DFT results

WC run on HfSiV (No. 189) finished: net magnetization = 0.2 Bohr magnetons per atom
optPBE-vdW run on CCoCrFeY (No. 47), -4.5% (001) biaxial strain finished: net magnetization = 0.3 Bohr magnetons per atom
vdW-DF run on BaFeLa2S5 (No. 140), ferromagnetic (101) sheets with alternating magnetization finished: net magnetization = 0.0 Bohr magnetons per atom
LDA+SOC run on C2Mn2Y (No. 139) finished: net magnetization = 0.1 Bohr magnetons per atom
r2SCAN run on FeMn3Ni6Pt2 (No. 25) finished: net magnetization = 1.6 Bohr magnetons per atom
LDA+U run on CrCs2F6Tl (No. 225) finished: net magnetization = 0.3 Bohr magnetons per atom
r2SCAN run on CoSi2TiY2 (No. 115) (remark: doubtful) finished: net magnetization = 0.3 Bohr magnetons per atom
PBEsol+SOC run on BaMnO4Sr (No. 107) finished: net magnetization = 0.0 Bohr magnetons per atom
r²SCAN-L run on AlCr (No. 221) finished: net magnetization = 0.0 Bohr magnetons per atom
r2SCAN run on magnetite (Fe3O4), +4.5% [110]/[001] shear strain finished: net magnetization = 0.6 Bohr magnetons per atom [observed: unstrained Fe3O4 (magnetite, Fd-3m): saturation moment per atom 0.586 μB (0 K)]
PBEsol run on Co4Ni5Pt (No. 12) finished: net magnetization = 1.0 Bohr magnetons per atom
WC run on MnPt7 (No. 65), +1.5% (001) biaxial strain finished: net magnetization = 0.5 Bohr magnetons per atom
rVV10 run on C14H16Cu2N8S4 (P-1), at 1.5 GPa finished: net magnetization = 0.0 Bohr magnetons per atom
r2SCAN run on AlNdZn (No. 189) finished: net magnetization = 1.3 Bohr magnetons per atom
EV93 run on Cr2CuPd (No. 123) finished: net magnetization = 0.0 Bohr magnetons per atom
optPBE-vdW run on Ru2Ir9Co (P4/mmm), +1% biaxial strain in the (100) plane, other dimensions held (remark: doubtful) finished: net magnetization = 0.1 Bohr magnetons per atom
LDA run on Bi2Fe (No. 140), +−+− spin arrangement finished: net magnetization = 0.0 Bohr magnetons per atom
HSE06 run on Br2CoCrS2, two-dimensional structure, uniaxial ε = -2% along the shortest lattice translation finished: net magnetization = 0.5 Bohr magnetons per atom
rVV10 run on HfTa2VS8 (P2/m) finished: net magnetization = 0.2 Bohr magnetons per atom
PBE+U run on EuPd3In3 (Pmmn) finished: net magnetization = 1.0 Bohr magnetons per atom
HSE06 run on CrInTe4 (No. 10), [010] axis strained uniaxially by -4.5% (remark: doubtful: it relaxed to a cell whose proportions differ from the given one's by over 8%) finished: net magnetization = 0.0 Bohr magnetons per atom
PBEsol run on Ba2UMnS6 (Fm-3m), +0.5% uniaxial strain along [110] finished: net magnetization = 0.5 Bohr magnetons per atom
r2SCAN run on AlCo2GeMn2Ti2 (No. 115) (remark: doubtful) finished: net magnetization = 1.0 Bohr magnetons per atom
PBEsol run on Fe3O5Sr2 (No. 65), ferromagnetic (100) sheets with alternating magnetization finished: net magnetization = 0.0 Bohr magnetons per atom
PBEsol run on KMnVF6 (P312), -3% biaxial strain in the (0001) plane, other dimensions held finished: net magnetization = 0.8 Bohr magnetons per atom
LDA run on CrCuP2Se6 (No. 5) finished: net magnetization = 0.3 Bohr magnetons per atom
PBEsol+SOC run on Fe3MnPdPt5 (No. 25) (remark: not the ground state) finished: net magnetization = 1.4 Bohr magnetons per atom
TM run on Ti2IrRhCo2Al2 (P-4m2) finished: net magnetization = 0.2 Bohr magnetons per atom
optPBE-vdW run on CrMnO8Sb2 (No. 65), +1.5% [010]/[100] shear strain finished: net magnetization = 0.6 Bohr magnetons per atom
LDA run on Sr2FeO4 (I4/mmm), spins up-down-up-down finished: net magnetization = 0.0 Bohr magnetons per atom
PBEsol run on Pd2Si2U (No. 139) finished: net magnetization = 0.0 Bohr magnetons per atom
PBEsol run on F5FeRb2 (No. 123), uniaxial ε_[001] = +3%, ε⊥ = 0 finished: net magnetization = 0.0 Bohr magnetons per atom